{"formula": "delafossite AlCuO2", "sg": "R-3m", "case": "temperature: 600, doping: 21", "xc": "r2SCAN's bands with HSE06's correction to the gap (with spin-orbit coupling)", "calculated band gap with spin-orbit coupling, negative for an overlap [eV]": 3.48}